IrKSe2 (R3m) by PBEsol → bulk modulus K 62 GPa
IrLaNaSr2 (P4/mmm) by PET-MAD-S 1.6 (machine-learned potential) → bulk modulus K 32 GPa